Simulation summary

Task: estimate the PBEsol, at 300 K with vibrations result for Be2Y (Fd-3m).
Answer: mean atomic volume at T = 300 K from the PBEsol functional with lattice vibrations 15.02 Å³/atom